First-principles data

[r²SCAN+rVV10] Pca2_1 Hf0.5Zr0.5O2 (101) slab in vacuum (8 cation layers), polar axis c, Hf and Zr in alternate planes, in-plane lattice relaxed, with areas as cut, with 1 × (OH⁻ added on the positive face and H⁺ added on the negative face) per 37 Å² cell (remark: not checked against measurements): change from the bulk in the spacing between cation layers 1 and 2 (counted from the polarization's positive face) = -9.1 %, change from the bulk in the spacing between cation layers 2 and 3 (counted from the polarization's positive face) = 1.4 %, change from the bulk in the spacing between cation layers 3 and 4 (counted from the polarization's positive face) = 0.2 %, change from the bulk in the spacing between cation layers 4 and 5 (counted from the polarization's positive face) = 1.8 %, change from the bulk in the spacing between cation layers 5 and 6 (counted from the polarization's positive face) = -1.3 %, change from the bulk in the spacing between cation layers 6 and 7 (counted from the polarization's positive face) = 6.1 %
[r²SCAN+rVV10] a free-standing (111) film of 5 cation layers cut from cubic (Fm-3m) HfO2, at -1.5% biaxial strain, bare, held to its symmetry (remark: this method missed its lab check; keeps its phase only while its symmetry is held): change from the bulk in the spacing between cation layers 1 and 2 (counted from the surface, mean of both faces) = -1.5 %, change from the bulk in the spacing between cation layers 2 and 3 (counted from the surface, mean of both faces) = 0.3 %